Calculations on a surface Hf atom (bonded to 6 O, and to O of the adsorbate; 1.9 Å below the adsorbate-free surface's top heavy atom; one of 2 alike) beside intact adsorbed tricarbonyl(2,3-dimethylbutadiene)ruthenium on hydroxylated (1̄11) surface of monoclinic HfO₂ with 2.3 terminal and 2.3 bridging OH groups per nm² (surface coverage 0.76 nm⁻²) with r2SCAN ΔSCF on r2SCAN+rVV10 geometries (remark: its lab check passed, but had no case like this; less sure for a transition metal in a compound) yield a Hf 4f7/2 core-level shift with respect to the substrate line of 0.15 eV, a Hf 4f7/2 core-level shift excluding final-state screening, relative to the same line of the substrate of 0.12 eV and a final-state term of ΔEB(Hf 4f7/2) relative to the substrate peak of 0.03 eV.